Calculated properties

With MACE-MPA-0 (machine-learned potential), we obtain for TiBiRu2O6 in R3 a formation energy of -1.54 eV/atom. With SevenNet-l3i5 (machine-learned potential), we obtain for AuNi7 in P4/mmm, No. 123 a shear modulus (Hill average) of 65.31 GPa, a Young's modulus (Hill average) of 176.7 GPa, an elastic constant C11 of 285.3 GPa, an elastic constant C12 of 129.5 GPa, an elastic constant C13 of 177.6 GPa and an elastic constant C33 of 258.5 GPa. Calculations on trizinc tellurate (Zn3TeO6) in R3, No. 146 with HSE06@PBE yield a calculated band gap of 3.06 eV. With revPBE, we obtain for a 2D sheet of ordered Sn0.5Ge0.5S2 a calculated band gap of 1.05 eV. Calculations on alpha-PbO2-type zinc(II) fluoride with DFT-PBE (remark: doubtful) yield a hole mass (harmonic mean over directions) of 3.592 m_e. With DFT (r2SCAN), we obtain for stannite-type ZnCu2GeTe4 (biaxially strained by +2% in the (100) plane) an energy relative to the unstrained cell of 4.595 meV/atom and a mean in-plane stress, positive in tension of 1.343 GPa. Calculations on tin(IV) oxide (SnO2) in P3221, No. 154 with PET-OMat-S (machine-learned potential) yield a lowest optical phonon at the zone centre (negative if imaginary) of 93.65 cm⁻¹. Calculations on NbTi2N3 in Immm, No. 71 with MACE-MPA-0 (machine-learned potential) yield a bulk modulus of 268 GPa.